First-principles data

Crystal, Space group, Theory, Remark, Formation energy from the elements [eV per atom], measured
monoclinic MoN2Ti, Cc, PET-OMat-S (machine-learned potential), -, -1.01, -
orthorhombic O3S6TeW2, Cmmm, DFT-PBEsol, -, -0.46, -
orthorhombic CNa6S, Pmmm, DFT (LDA), doubtful: it includes the strain energy of another functional's geometry, 0.12, -
triclinic Li3O12TaTe4, P1, DFT-PBEsol, doubtful: it includes the strain energy of another functional's geometry, -1.63, -
orthorhombic AlGaPSb, Pmm2, MACE-MPA-0 (machine-learned potential), -, -0.29, -
monoclinic Fe2PdPt, C2/m, MACE-MPA-0 (machine-learned potential), -, -0.07, -
ZrVCo6, P63/mmc, DFT-PBE, -, -0.13, -
tetragonal BiN2Th2, I4/mmm, optB86b-vdW, -, -1.64, -
hexagonal Cs2N2SZn3, P6/mmm, PBE+D3(BJ), -, -0.11, -
tetragonal O2Si, I4_1/amd, revPBE+D3(BJ), doubtful: it includes the strain energy of another functional's geometry, -2.59, "O2Si (α quartz, P3121): formation enthalpy = -911 kJ/mol (298.15 K)"
rhombohedral Cd5Mg3Se2Te6, R3m, DFT (LDA), -, -0.59, -
ScMg2, I41/amd, DFT (LDA), doubtful: it includes the strain energy of another functional's geometry, 0.01, -